First-principles data

With HSE06, we obtain for a cobalt-for-boron substitution in cubic BN (charge 0, spin 1, about Cs symmetry, nucleus: B with 4 N at 1.53 to 1.58 Å, 2.6 Å from the atom with the most spin, mean of 2 alike) (remark: in a test radical the isotropic part was over 25% off the all-electron value) an isotropic ¹¹B hyperfine coupling a of 1.61 MHz and an axial ¹¹B hyperfine coupling b (A∥ = a + 2b) of 1.31 MHz.